Calculated properties

* SnGe2SeTe2 (P3m1), (11-20) surface, 8.4 Å film: DFT-PBE electron affinity 4.06 eV
* CdZn4Te5 (R3m, No. 160), (11-20) facet, 6.5 Å thick film: DFT-PBEsol electron affinity 3.74 eV
* wurtzite boron nitride, (10-10) facet, 6.6 Å thick film: DFT-PBE electron affinity 1.12 eV; vs expt.: BN (cubic, F-43m): electron affinity = -0.3 eV
* Hf2TeSe3 (P-3m1, No. 164), two-dimensional (2D) nanosheet, 2-layer slab: r2SCAN+rVV10 electron affinity 5.14 eV
* PbSnO2 (P4/nmm, No. 129), two-dimensional (2D) nanosheet, 2-layer slab: PBE0@PBE electron affinity 3.08 eV
* magnesium metagermanate ilmenite, (0001) facet, 4.6 Å thick film: DFT-PBEsol electron affinity 1.69 eV
* Te5Se (P2, No. 3), (100) facet, 11.6 Å thick film: PBEsol+D3(BJ) electron affinity 4.61 eV
* Zn3SSe2 (Cmc2_1, No. 36), (100) facet, 17.6 Å thick film: DFT-r2SCAN electron affinity 3.63 eV
* CsGaS2-mC16 (C2/c, No. 15), (001) facet, 11.0 Å thick film: PBEsol+D3 electron affinity 2.21 eV
* SnGe2Se2Te (P3m1, No. 156), (11-20) facet, 4.2 Å thick film: HSE06@PBE electron affinity 3.74 eV
* InGaSe2 (P6_3mc, No. 186), two-dimensional (2D) nanosheet, number of layers: 1: HSEsol (remark: doubtful) electron affinity 4.01 eV
* Cs2GeCl6 (Fm-3m), (111) surface, 5.7 Å film: HSE06@PBE electron affinity 3.72 eV
* MgTa2O6 (magnesium tantalate) (P4_2/mnm, No. 136), (001) facet, 18.4 Å thick film: DFT-PBE electron affinity 4.54 eV
* In2PSb (R3m, No. 160), (11-20) facet, 8.8 Å thick film: DFT-PBEsol electron affinity 3.93 eV
* Li2NbBiO6 (R-3, No. 148), (11-20) facet, 7.9 Å thick film: PBE0@PBE electron affinity 5.67 eV
* Pb3S2Se (I4/mmm), (110) surface, 12.2 Å film: DFT-PBE electron affinity 3.34 eV